Simulation summary

cubic FeBe5 (space group F-43m), ε = +3% along [001], all other strain components zero by optB88-vdW+SOC → calculated band gap 0.0 eV
monoclinic NiNb3O8 (space group Cm), in the unit cell of V3NiO8 by PBEsol+DMFT → calculated band gap 0.0 eV
tetragonal SiGeO4 (space group I-4), under +3.6% shear between [100] and [001] by HSEsol → calculated band gap 6.7 eV
rhombohedral PtNiSr3O6 (space group R-3c) by HSE → calculated band gap 4.1 eV